According to HSE06-D3(BJ) on r²SCAN+rVV10 geometries, a bilayer of SnSSe (S-Sn-Se from the bottom) on SnSSe (Se-Sn-S from the bottom) midway between AcB CaB and AcB AbC stacking (stacking listed bottom to top, anions in uppercase) (remark: not checked against measurements; sensitive to the layer spacing, which this method didn't relax) has an energy relative to AcB CaB stacking of 29.13 meV per unit cell.

At the harmonic transition-state theory on RPBE//rev-vdW-DF2 level, the reaction Ru(chd)(CO)3* + O* → Ru(cyclo[CH2CHCHCHCHCH])(CO)3* + OH* on Ru(10-11) (chd: 1,3-cyclohexadiene) (remark: an adsorbate's ring lies on the surface, and has nearly left its metal; a lower path, on which other bonds change too, may exist) shows a lg(k_rev/s⁻¹) at 300 °C, site-normalised, unit coverages of -3.1.

According to r²SCAN+rVV10, the band of the antisymmetric deformation of CH3 bonded to N (the lower in wavenumber of 2 such; one mode per cell) at the reacting site before the step NMe2* + H* → HNMe2 (earlier: HNMe2 dissociates at a bond to H) on clean Ir(111) surface (lateral cell size 1.0 nm²) (remark: such values missed their lab check in r2SCAN+rVV10) has a harmonic normal-mode frequency of 1383 cm-1 and a harmonic frequency with H replaced by D of 991 cm-1.

According to HSE06 ΔSCF on r²SCAN+rVV10 geometries, a surface In atom (bonded to 5 O, and to S of the adsorbate; 1.4 Å below the adsorbate-free surface's top heavy atom; one of 2 alike) beside the adsorbed product of the step OH* + H2S → SH* + H2O on hydroxylated bixbyite In2O3(111), with 3.4 bridging OH per nm² (coverage 0.56 per nm²) (remark: its lab check passed, but had no case like this; its calibration, in a metal, may not carry over; the product may have lower forms) has a binding energy Eb of the indium 3d5/2 level with respect to the vacuum level of the surface without adsorbates (calibrated to one measured line) of 448.46 eV.

At the PBE0-D3(BJ)/SMD//B3LYP-D4 with no outer waters level, the aqueous conversion of [Ce(H2PO4)2(H2O)7]²⁺ (tricapped trigonal prismatic, singlet, ligand bound by 2 phosphoryl O, protonated at phosphoryl O ×4) to [Ce(H2PO4)2(H2O)6]²⁺ (square antiprismatic, singlet, ligand bound by 2 phosphoryl O, protonated at phosphoryl O ×4) (balanced by liquid water; ligand, in any protonation state: phosphate) (remark: not checked against measurements) shows a standard ΔG at 25 °C of -13.6 kJ/mol.

At the PBEsol ΔSCF on r²SCAN+rVV10 geometries level, a surface Al atom (bonded to 3 N, and to O of the adsorbate; 0.1 Å above the adsorbate-free surface's top heavy atom) beside intact adsorbed hexafluoroacetylacetone (enol) on bare AlN(10-10) (coverage 1.08 per nm²) (remark: its lab check passed, but had no case like this; its calibration, in a metal, may not carry over; at best metastable, as a reacted form is lower) shows a binding energy Eb of the aluminum 2p3/2 level with respect to the vacuum level of the surface without adsorbates (calibrated to one measured line) of 78.48 eV.

According to TASK on r²SCAN+rVV10 geometries, a shorted FeCAP made of (001)-oriented Pca21 Hf0.5Zr0.5O2 and Mo(110) electrodes (monodomain layer 8 cation planes thick, ordered cation sublattice, -2% strain along both in-plane axes, abrupt junctions, bcc Mo strained to be commensurate with the layer, P taken as the difference from cubic fluorite) (remark: not checked against measurements) has a through-thickness electric field in the film (positive along P, negative against it) of 1.5 MV/cm.

According to HSE06 on r²SCAN geometries, a Ga atom (bonded to 4 O; 3.62 Å from the defect) at an O vacancy holding one H (charge +1; as H on metal; the missing O was bonded to 1 In, 1 Ga and 2 Zn; nearest metals Zn at 1.8 Å, Zn at 1.9 Å, In at 2.2 Å, Ga at 2.3 Å and Zn at 3.4 Å) in amorphous 2:1:3 indium-gallium-zinc oxide (remark: such values missed their lab check; a learned potential made the glass) has a ⁷¹Ga NMR quadrupolar coupling parameter C_Q of 15.3 MHz.

At the r²SCAN ΔSCF on r²SCAN+rVV10 geometries level, an F atom (bonded to Ta, and to Si of the surface) of intact adsorbed TaF5 on clean NiSi(010) surface (indexed in Pnma with b as the shortest axis) (adsorbed at an areal density of 0.89/nm²) (remark: its lab check passed, but had no case like this; the thin slab distorts; the surface is metastable, as it has a lower form; partly dissociated, with a bond stretched by over 18%; at best metastable, as a reacted form is lower) shows a binding energy of the F 1s photoemission line (zero at the Fermi level, calibrated using one measured line) of 686.11 eV.

According to r²SCAN+rVV10, the reaction O-H* + Ta(NMe2)5 → O-Ta(NMe2)4* + HNMe2 (first ligand exchange) on hydroxylated monoclinic ZrO2(001) surface with a bridging OH density of 7.5 nm⁻² (1.07 nm² slab cell) has a product-state bond length of the newly formed Ta–O bond of 2.11 angstrom.

At the PBEsol level, K interstitial migration in hexagonal GeO2 (path: the lowest for long-range travel along one line, charge +1) (remark: not checked against measurements) shows an E_mig of 0.15 eV, a migration volume (positive if pressure raises the barrier) of 1.9 Å^3, a rate of change of the diffusion barrier with equibiaxial tensile strain in the (001) plane of -11 meV/%, a smallest signed change in migration barrier per unit tensile strain over all orientations, uniaxial stress along [100] of -72 meV/% and a (∂Em/∂ε)_max over orientations, uniaxial stress along [100], tension positive of 30 meV/%.

At the LAK ΔSCF on r²SCAN geometries level, an In atom (neighbours O at 2.04, 2.10, 2.12, 2.13 and 2.15 Å; nearest metal In at 3.19 Å; 2.6 Å from the defect) at interstitial H (charge +1; as a hydroxyl; nearest metals In at 2.6 Å, In at 2.8 Å, In at 2.9 Å, In at 2.9 Å and In at 3.1 Å) in amorphous indium zinc oxide with an atomic In:Zn ratio of 5:1 (remark: not checked against measurements; a learned potential made the glass; without the cell's charged background, about 0.2 eV higher per unit of positive charge) shows an In 3d BE shift vs. mean In BE of the defect-free film of -0.01 eV.

According to r²SCAN+rVV10, the W_Hf substitutional defect near the interface of amorphous HfO2 on 1L WS2 (2.2 Å into the amorphous HfO2 from interface 1, at a site bonded to 7 O, Fermi level at the VBM of monolayer WS2, against bcc W and hcp Hf) (remark: one site in one model; not converged with the cell's size; its depth differs with its charge; not checked against measurements) has a formation energy for a defect charge of +2 of 2.53 eV and a formation energy for a defect charge of +1 of 4.10 eV.

At the LAK on r²SCAN+rVV10 geometries level, 2H-WSe2 (P63/mmc) with a substitutional F_Se density of 6.7×10²⁰ cm⁻³ (2.08% of the Se sublattice) (bulk vdW solid, neutral dopant array, undoped-host lattice parameters from r2SCAN+rVV10, site point group m, SOC off) (remark: not checked against measurements; another form is close in energy, and other methods may prefer it) shows a magnetic moment per dopant atom of 1 μ_B, a local magnetic moment of F of 0.05 μ_B and a moment carried by the atoms neighbouring fluorine of 0.83 μ_B.

At the DD-PBE0 on HSE06 geometries level, a vanadium dopant on a Si site in 4H-SiC (4H polytype, charge 0, spin 1/2, on the quasi-cubic site of Si, about Cs symmetry, nucleus: Si with 4 C at 1.87 to 1.89 Å, 3.09 Å from the atom with the most spin, mean of 2 alike, the higher in isotropic coupling's size of 2 such) shows an atomic spin population (Voronoi partitioning) of 0.007 electrons.

At the LDA level, B3-type AlN with cation-site occupancies of 4.17% B and 4.17% Lu (zero stress, one Al44B2Lu2N48 special quasirandom structure (SQS)) (remark: not checked against measurements) shows a lattice constant a of 4.341 angstrom.